Calculated properties

When Co3In2S2 (R-3m) is calculated with r2SCAN, the electrons per atom (filled shells, Co 3d) is 7.9, the band centre from the Fermi level (filled shells, Co 3d) is -1.74 eV, the electrons per atom (filled shells, In 5s) is 1.3, the band centre from the Fermi level (filled shells, In 5s) is -5.33 eV, the electrons per atom (filled shells, In 5p) is 1.9 and the electrons per atom (filled shells, S 3p) is 4.5.
When tetragonal Mg2NiIn8 (P4/mmm) is calculated with r2SCAN, the permittivity at 633 nm (ε1) is -34 and the permittivity at 633 nm (ε2) is 24.
When hexagonal Cs6CdS4 (P6_3mc) is calculated with r2SCAN+rVV10 shifted to the HSE06 gap, the onset of direct absorption at 1 per μm is 2.98 eV, the calculated onset above band gap is 0.18 eV, the onset of direct absorption at 10 per μm is 3.85 eV, the direct absorption at 589 nm is 0.00 per μm and the efficiency of an ideal solar cell 0.5 μm thick by direct absorption is 4.5 %.
When MnAs2Se4 (C2/m) is calculated with r2SCAN+rVV10, the electron effective mass is 0.32 m_e.